Calculated properties

We ran PBEsol on AgIr₂Ru (space group P3m1) and found that its softest optical mode frequency at q = 0 (negative if unstable) is 62.31 1/cm.